Crystal & Symmetry & Case & Theory & Remark & Result \\
\hline
MnFe$_3$Co$_3$Pt & P4mm & Cu$_{\mathrm{Mn}}$, substituted fraction x = 1/4 & r²SCAN & not the ground state; doubtful: it includes the strain energy of another functional's geometry & ΔE$_{sub}$ 0.52 eV \\
GdVO3 & Pnma & - & r2SCAN+SOC & not the ground state & total magnetic moment per atom 1.79 μB/atom \\